Calculated properties

Compound, Space group, System, Method, Remark, Result
CsCl-type NpAs, Pm-3m, "(110) surface, 9.7 Å film", MS-PBEl, -, D(E) averaged from about 0.2 eV below to about 0.2 eV above EF 2.671 states/eV per atom; spin polarisation of the electronic states near the Fermi level 93.76 %; largest local magnetic moment (spin contribution) 3.984 Bohr magnetons
SrAuP, Immm, "(100) surface, 6.4 Å film", optB88-vdW, -, D(E) averaged from about 0.2 eV below to about 0.2 eV above EF 0.318 states/eV per atom
Rb2NaRuF6, Fm-3m, -, PBEsol, -, D(E) averaged from about 0.2 eV below to about 0.2 eV above EF 0.795 states/eV per atom; spin polarisation of the electronic states near the Fermi level -99.97 %; largest local magnetic moment (spin contribution) 0.680 Bohr magnetons
Cr4Ga, #87, -, OFR2, -, D(E) averaged from about 0.2 eV below to about 0.2 eV above EF 0.707 states/eV per atom
FeCoSn4, #97, -, PBEsol, -, D(E) averaged from about 0.2 eV below to about 0.2 eV above EF 0.738 states/eV per atom; spin polarisation of the electronic states near the Fermi level -35.11 %; largest local magnetic moment (spin contribution) 1.274 Bohr magnetons
TiVO4, #51, "(100) slab, 7.6 Å thin film", r2SCAN+rVV10, -, D(E) averaged from about 0.2 eV below to about 0.2 eV above EF 0.152 states/eV per atom; spin polarisation of the electronic states near the Fermi level 99.99 %; largest local magnetic moment (spin contribution) 1.232 Bohr magnetons
Ti4InSiC2, #187, "(11-20) slab, 4.6 Å thin film", vdW-DF2, -, D(E) averaged from about 0.2 eV below to about 0.2 eV above EF 0.732 states/eV per atom
PdCu, R-3m, "(11-20) surface, 9.4 Å film", HISS, doubtful, D(E) averaged from about 0.2 eV below to about 0.2 eV above EF 0.191 states/eV per atom
RuNi2Cu2, #166, "(11-20) slab, 8.9 Å thin film", LDA, -, D(E) averaged from about 0.2 eV below to about 0.2 eV above EF 1.155 states/eV per atom
ordered GaP0.5Sb0.5, #12, -, HSE06, -, D(E) averaged from about 0.2 eV below to about 0.2 eV above EF 0.366 states/eV per atom; average vF 9.984 10⁵ m/s
HfCoAl2, Cmcm, "(001) surface, 9.9 Å film", HISS, -, D(E) averaged from about 0.2 eV below to about 0.2 eV above EF 0.191 states/eV per atom
Sc2Pd2Ga, #71, -, HSE06, -, D(E) averaged from about 0.2 eV below to about 0.2 eV above EF 0.456 states/eV per atom